Simulation summary

RhCo6Ni (No. 6) by PET-OMat-S (machine-learned potential) → formation energy 0.04 eV/atom
ordered Sn0.125Ge0.875 (No. 215) by PET-OMAD-S (machine-learned potential) → formation energy 0.03 eV/atom
ordered MgS0.5Se0.5 (No. 160) by r²SCAN (remark: doubtful: it includes the strain energy of another functional's geometry) → formation energy -1.55 eV/atom
Ru3Pt (Imm2) by PBEsol → formation energy 0.06 eV/atom